| Compound | Space group | System | Theory | Remark | Result |
|---|---|---|---|---|---|
| TiRu2HfO8 | Cmm2 | - | r2SCAN | - | V/N 11.0 Å^3/atom |
| SnBe2GeP2As2 | C2 | - | PBEsol | doubtful | static εr 13.8 |
| PtCo3 | Pm-3m | - | HISS | doubtful: the cell isn't fully relaxed | DOS near EF (about ±0.4 eV) 0.385 states/eV per atom; degree of spin polarisation around EF -60.33 %; largest atomic spin magnetic moment 2.237 μB |
| Nb2VCu | Ama2 | - | SevenNet-0 (machine-learned potential) | without LO-TO splitting | highest Γ-point phonon frequency 226 cm^-1 |
| HgAgCuGeSe3Te | P1 | - | HSE06 | - | E_form -0.29 eV atom⁻¹ |
| H4PbNCl3 | R3 | +3.38% shear strain between [1-100] and [0001] | PBEsol | without LO-TO splitting | highest Γ-point phonon frequency 3280 cm^-1 |
| NiRh5 | P4/mmm | - | r2SCAN | - | V/N 13.2 Å^3/atom |
| Cd2Zn2SeTe3 | Amm2 | - | LDA | - | me* 0.06 m0 |
| Mg6Al2N | Fm-3m | - | PET-OMat-S (machine-learned potential) | - | lowest optical phonon frequency at Γ (imaginary shown as negative) 111.8 cm^-1 |
| AlZrB4 | Pmma | (2+2) SL | PBEsol | - | DOS near EF (about ±0.4 eV) 0.159 states/eV per atom; arithmetic mean of the Voigt and Reuss shear moduli 158.7 GPa; aggregate Young's modulus Y (VRH) 385.3 GPa; Poisson's ratio (Voigt–Reuss–Hill average) 0.214; longitudinal wave velocity of the polycrystalline aggregate 9.522 km/s; isotropic aggregate VS 5.744 km/s |
| Ba2O2Te | C2/m | - | HISS | - | lowest optical phonon frequency at Γ (imaginary shown as negative) 60.20 cm^-1 |
| Ta2Si (ditantalum silicide) | I4/mcm | - | HSE06 | - | lowest optical phonon frequency at Γ (imaginary shown as negative) 103.8 cm^-1 |
| Ga4TeSe2S | Pm | - | MACE-MPA-0+D3(BJ) (machine-learned potential) | - | arithmetic mean of the Voigt and Reuss shear moduli 17.82 GPa; aggregate Young's modulus Y (VRH) 44.83 GPa; Poisson's ratio (Voigt–Reuss–Hill average) 0.258 |
| Al6Ir2CoNbTi2 | Amm2 | - | OFR2 | - | DOS near EF (about ±0.4 eV) 0.497 states/eV per atom; alloy formation enthalpy from the Cmmm parent compounds Ti3CoIr2Al6 and Nb3CoIr2Al6 -11.72 meV atom⁻¹ |
| Sn4Cd3ZnBa4 | Imm2 | - | PBEsol | - | isotropic aggregate VS 1.993 km/s; Debye characteristic temperature from elastic data 206.4 K |
| Hg4ZnS5 | I-4m2 | - | Hartree-Fock | - | V/N 26.5 Å^3/atom |